Q: What does MACE-MPA-0 (machine-learned potential) give for monoclinic In2Te2S (Cm)?
A: The formation energy is -0.38 eV atom⁻¹.